| compound | space group | theory | result |
|---|---|---|---|
| MgO4Os | Cmmm | r²SCAN+rVV10 | net moment 0.00 μB/atom |
| Co4Al3Si | P4/mmm | r2SCAN | root-mean-square Fermi velocity 5.37 10⁵ m/s; plasma frequency along a 4.40 eV; plasma frequency along b 4.40 eV; plasma frequency along c 4.59 eV |